{"compound": "Ge₂H₄O₂SSe", "space_group": "Pc, No. 7", "method": "HSE06+BSE", "binding energy of the lowest zero-momentum exciton [eV]": 0.640, "refractive index at λ = 589 nm from the Bethe–Salpeter equation": 2.269}
{"compound": "β-beryllium monoxide", "system": "+3% biaxial strain parallel to (100), zero out-of-plane strain", "method": "HSE06+BSE", "binding energy of the lowest zero-momentum exciton [eV]": 0.662, "energy of the lowest optically active exciton [eV]": 7.946, "optical absorption threshold at 10 per micron [eV]": 7.782, "spectral reflectance at 589 nm [%]": 7.636, "refractive index at 589 nm": 1.764, "refractive index at 193 nm": 2.005, "expt.": "unstrained BeO (hexagonal, P63mc): refractive index 1.72 (at 589 nm); unstrained BeO (wurtzite, P63mc): exciton binding energy 175 meV, or 0.175 eV"}